optB88-vdW//rev-vdW-DF2 run on decomposition of surface-bound CH₃C(O)N to surface-bound CH₃CO and nitrogen adatom on Co(0001) (remark: not checked against measurements) finished: energy change of the surface reaction, each species adsorbed on its own = 0.22 eV
optB88-vdW//rev-vdW-DF2 run on reaction Cu(hfac)* → Cu(CF3C(O)CC(CF3)O)* + H* on Al-terminated θ-CuAl2(001), hfac: hexafluoroacetylacetonate (remark: this method puts whole depositions too far uphill) finished: energy change of the surface reaction, each species adsorbed on its own = 0.91 eV